First-principles data

We ran r2SCAN+rVV10 on amorphous Si-Ca-Zn-O (cation ratio Si:Ca:Zn = 68:25:7) (remark: a learned potential made the glass) and found that its mass density ρm is 2.654 g/cm³, its elastic modulus (E) is 65.8 GPa, its mean number of nearest neighbours around a cation is 4.44, its avg. bond length is 1.893 Å and its energy of formation is -3.00 eV/atom. When amorphous germanium-antimony-selenium (34 at.% Ge, 12 at.% Sb and 54 at.% Se) is calculated with r2SCAN+rVV10 (remark: a learned potential made the glass), the mass density ρm is 4.790 g/cm³, the elastic modulus (E) is 21.6 GPa, the average number of nearest neighbors per atom is 2.82, the avg. bond length is 2.500 Å and the energy of formation is -0.145 eV/atom. When amorphous germanium-silicon-selenium (38 at.% Ge, 25 at.% Si and 37 at.% Se) is calculated with r2SCAN+rVV10 (remark: a learned potential made the glass), the mass density ρm is 4.165 g/cm³, the elastic modulus (E) is 46.9 GPa, the average number of nearest neighbors per atom is 3.28, the avg. bond length is 2.407 Å and the energy of formation is -0.0739 eV/atom. When amorphous Hf-Si-Sc-Al-O (cation ratio Hf:Si:Sc:Al = 62:19:13:6) is calculated with r2SCAN+rVV10 (remark: a learned potential made the glass), the mass density ρm is 7.051 g/cm³, the elastic modulus (E) is 135 GPa, the mean number of nearest neighbours around a cation is 5.72, the avg. bond length is 2.024 Å and the energy of formation is -3.54 eV/atom. We ran r2SCAN+rVV10 on amorphous indium-antimony-selenium (6 at.% In, 13 at.% Sb and 81 at.% Se) (remark: a learned potential made the glass) and found that its mass density ρm is 4.757 g/cm³, its elastic modulus (E) is 16.9 GPa, its avg. bond length is 2.541 Å and its energy of formation is -0.0788 eV/atom. When amorphous Al-La-Hf-O (cation ratio Al:La:Hf = 57:36:7) is calculated with r2SCAN+rVV10 (remark: a learned potential made the glass), the mass density ρm is 4.935 g/cm³, the elastic modulus (E) is 98.6 GPa, the mean number of nearest neighbours around a cation is 5.38, the avg. bond length is 2.152 Å and the energy of formation is -3.47 eV/atom. When amorphous Al-Zr-La-Sc-O (cation ratio Al:Zr:La:Sc = 37:33:19:11) is calculated with r2SCAN+rVV10 (remark: a learned potential made the glass), the mass density ρm is 4.780 g/cm³, the elastic modulus (E) is 116 GPa, the mean number of nearest neighbours around a cation is 5.75, the avg. bond length is 2.121 Å and the energy of formation is -3.55 eV/atom. When amorphous antimony-tellurium (29 at.% Sb and 71 at.% Te) is calculated with r2SCAN+rVV10 (remark: a learned potential made the glass), the mass density ρm is 5.869 g/cm³, the elastic modulus (E) is 21.0 GPa, the average number of nearest neighbors per atom is 2.52 and the energy of formation is 0.0274 eV/atom. We ran r2SCAN+rVV10 on amorphous In56Mg24Si20 oxide (remark: a learned potential made the glass) and found that its mass density ρm is 5.295 g/cm³, its elastic modulus (E) is 99.8 GPa, its mean number of nearest neighbours around a cation is 5.10, its avg. bond length is 2.047 Å and its energy of formation is -2.29 eV/atom. When amorphous Si92Ti8 oxide is calculated with r2SCAN+rVV10 (remark: a learned potential made the glass), the mass density ρm is 2.273 g/cm³, the elastic modulus (E) is 65.7 GPa, the mean number of nearest neighbours around a cation is 4.03, the avg. bond length is 1.637 Å and the energy of formation is -2.99 eV/atom. When amorphous germanium-arsenic-tellurium-selenium (43 at.% Ge, 27 at.% As, 16 at.% Te and 14 at.% Se) is calculated with r2SCAN+rVV10 (remark: a learned potential made the glass), the mass density ρm is 5.073 g/cm³, the elastic modulus (E) is 34.6 GPa, the average number of nearest neighbors per atom is 3.15, the avg. bond length is 2.527 Å and the energy of formation is 0.0387 eV/atom. When iron-cobalt-boron glass (74 at.% Fe, 10 at.% Co and 16 at.% B) is calculated with r2SCAN (remark: a learned potential made the glass), the mass density ρm is 7.533 g/cm³, the average number of nearest neighbors per atom is 12.3, the avg. bond length is 2.492 Å and the energy of formation is 0.0357 eV/atom. We ran r2SCAN+rVV10 on amorphous germanium-tellurium-selenium (30 at.% Ge, 49 at.% Te and 21 at.% Se) (remark: a learned potential made the glass) and found that its mass density ρm is 5.097 g/cm³, its elastic modulus (E) is 20.8 GPa, its average number of nearest neighbors per atom is 2.66, its avg. bond length is 2.581 Å and its energy of formation is -0.0214 eV/atom. When amorphous Sn-In-Ge-Si-O (cation ratio Sn:In:Ge:Si = 67:17:9:7) is calculated with r2SCAN+rVV10 (remark: a learned potential made the glass), the mass density ρm is 6.106 g/cm³, the elastic modulus (E) is 111 GPa, the mean number of nearest neighbours around a cation is 5.61, the avg. bond length is 2.039 Å and the energy of formation is -1.82 eV/atom. When amorphous Hf45Al29La26 oxide is calculated with r2SCAN+rVV10 (remark: a learned potential made the glass), the mass density ρm is 7.017 g/cm³, the elastic modulus (E) is 116 GPa, the mean number of nearest neighbours around a cation is 6.04, the avg. bond length is 2.166 Å and the energy of formation is -3.61 eV/atom. We ran r2SCAN+rVV10 on amorphous Hf-Si-Al-Zr-O (cation ratio Hf:Si:Al:Zr = 52:27:11:10) (remark: a learned potential made the glass) and found that its mass density ρm is 6.346 g/cm³, its elastic modulus (E) is 118 GPa, its mean number of nearest neighbours around a cation is 5.39, its avg. bond length is 1.979 Å and its energy of formation is -3.43 eV/atom. When amorphous indium-germanium-selenium (6 at.% In, 22 at.% Ge and 72 at.% Se) is calculated with r2SCAN+rVV10 (remark: a learned potential made the glass), the mass density ρm is 4.332 g/cm³, the elastic modulus (E) is 16.6 GPa, the average number of nearest neighbors per atom is 2.63, the avg. bond length is 2.425 Å and the energy of formation is -0.201 eV/atom. When amorphous germanium-tellurium-selenium (15 at.% Ge, 45 at.% Te and 40 at.% Se) is calculated with r2SCAN+rVV10 (remark: a learned potential made the glass), the mass density ρm is 4.974 g/cm³, the elastic modulus (E) is 16.6 GPa, the average number of nearest neighbors per atom is 2.38, the avg. bond length is 2.557 Å and the energy of formation is -0.0254 eV/atom. When amorphous ITZO (Zn:In:Sn = 39:37:24) is calculated with r2SCAN+rVV10 (remark: a learned potential made the glass), the mass density ρm is 6.434 g/cm³, the elastic modulus (E) is 111 GPa, the mean number of nearest neighbours around a cation is 5.19, the avg. bond length is 2.086 Å and the energy of formation is -1.70 eV/atom. We ran r2SCAN+rVV10 on amorphous Mg-doped HfO2 (23 cation % Mg) (remark: a learned potential made the glass) and found that its mass density ρm is 8.568 g/cm³, its elastic modulus (E) is 152 GPa, its mean number of nearest neighbours around a cation is 6.11, its avg. bond length is 2.093 Å and its energy of formation is -3.60 eV/atom. When iron-hafnium-boron-phosphorus glass (68 at.% Fe, 7 at.% Hf, 7 at.% B and 18 at.% P) is calculated with r2SCAN (remark: a learned potential made the glass), the mass density ρm is 7.793 g/cm³, the average number of nearest neighbors per atom is 11.8, the avg. bond length is 2.569 Å and the energy of formation is -0.170 eV/atom. We ran r2SCAN+rVV10 on amorphous Hf22.3Si11.6Al4.6O35N26.4 (remark: a learned potential made the glass) and found that its mass density ρm is 7.269 g/cm³, its elastic modulus (E) is 157 GPa, its mean number of nearest neighbours around a cation is 5.18, its avg. bond length is 2.002 Å and its energy of formation is -2.55 eV/atom. When amorphous Al-Hf-Zr-Ti-O (cation ratio Al:Hf:Zr:Ti = 26:25:25:24) is calculated with r2SCAN+rVV10 (remark: a learned potential made the glass), the mass density ρm is 5.729 g/cm³, the elastic modulus (E) is 136 GPa, the mean number of nearest neighbours around a cation is 5.75, the avg. bond length is 2.014 Å and the energy of formation is -3.47 eV/atom. We ran r2SCAN+rVV10 on amorphous (Al0.56La0.44)2O3 (remark: a learned potential made the glass) and found that its mass density ρm is 4.756 g/cm³, its elastic modulus (E) is 97.0 GPa, its mean number of nearest neighbours around a cation is 5.40, its avg. bond length is 2.177 Å and its energy of formation is -3.47 eV/atom. When tungsten-tantalum glass (74 at.% W and 26 at.% Ta) is calculated with r2SCAN (remark: a learned potential made the glass), the mass density ρm is 17.86 g/cm³, the average number of nearest neighbors per atom is 12.8, the avg. bond length is 2.914 Å and the energy of formation is 0.306 eV/atom. We ran r2SCAN+rVV10 on amorphous Zr31.5Hf2.7O60.5N5.3 (remark: a learned potential made the glass) and found that its mass density ρm is 5.936 g/cm³, its elastic modulus (E) is 144 GPa, its mean number of nearest neighbours around a cation is 6.50, its avg. bond length is 2.143 Å and its energy of formation is -3.49 eV/atom. We ran r2SCAN+rVV10 on amorphous Hf25.8Al7.9Si6O30.2N30.2 (remark: a learned potential made the glass) and found that its mass density ρm is 8.026 g/cm³, its elastic modulus (E) is 159 GPa, its mean number of nearest neighbours around a cation is 5.33, its avg. bond length is 2.040 Å and its energy of formation is -2.49 eV/atom. When amorphous silver-gallium-selenium (25 at.% Ag, 21 at.% Ga and 54 at.% Se) is calculated with r2SCAN+rVV10 (remark: a learned potential made the glass), the mass density ρm is 5.805 g/cm³, the elastic modulus (E) is 36.6 GPa, the average number of nearest neighbors per atom is 4.05, the avg. bond length is 2.594 Å and the energy of formation is -0.344 eV/atom. We ran r2SCAN+rVV10 on amorphous Si80Sr20 oxide (remark: a learned potential made the glass) and found that its mass density ρm is 2.764 g/cm³, its elastic modulus (E) is 58.3 GPa, its mean number of nearest neighbours around a cation is 4.49, its avg. bond length is 1.906 Å and its energy of formation is -3.05 eV/atom. When amorphous (Hf0.88Ti0.12)O2 is calculated with r2SCAN+rVV10 (remark: a learned potential made the glass), the mass density ρm is 8.941 g/cm³, the elastic modulus (E) is 153 GPa, the mean number of nearest neighbours around a cation is 6.37, the avg. bond length is 2.092 Å and the energy of formation is -3.69 eV/atom. We ran r2SCAN+rVV10 on amorphous La42.4O45.5N12.1 (remark: a learned potential made the glass) and found that its mass density ρm is 6.026 g/cm³, its elastic modulus (E) is 67.0 GPa, its mean number of nearest neighbours around a cation is 5.71, its avg. bond length is 2.446 Å and its energy of formation is -3.09 eV/atom. When amorphous Ta-La-Si-O (cation ratio Ta:La:Si = 39:35:26) is calculated with r2SCAN+rVV10 (remark: a learned potential made the glass), the mass density ρm is 6.042 g/cm³, the elastic modulus (E) is 77.3 GPa, the mean number of nearest neighbours around a cation is 5.77, the avg. bond length is 2.147 Å and the energy of formation is -3.29 eV/atom.